{"formula": "a free-standing (001) film of 6 cation layers cut from polar orthorhombic (Pca21) HfO2", "case": "polar axis c, at -3% biaxial strain, with 1 × (OH⁻ added on the positive face and H⁺ added on the negative face) per 25 Å² cell", "xc": "one-shot HSE06 on r2SCAN+rVV10 orbitals and geometries", "remark": "not checked against measurements; sensitive to the arrangement of H; the k-mesh can miss a band edge", "ionization potential of the positively poled surface [eV]": 6.91, "ionisation energy I of the surface with negative bound charge [eV]": 7.49, "χ (P⁺ surface) [eV]": 2.29, "P− surface electron affinity [eV]": 2.87, "calculated E_gap (counting any surface states) [eV]": 4.62}
{"formula": "unsupported (100) nanosheet comprising 2 cationic layers of orthorhombic Pca21-Hf0.5Zr0.5O2", "case": "polar axis c, Hf and Zr in alternate planes, with 2 × (O replaced by 2 F) on each face per 26 Å² cell", "xc": "one-shot HSE06 on r2SCAN+rVV10 orbitals and geometries", "remark": "this method missed its lab check; the k-mesh can miss a band edge", "IP (bulk VBM, P⁺ surface) [eV]": 10.43, "bulk-based ionization potential (IP) of the negative polar face [eV]": 10.36}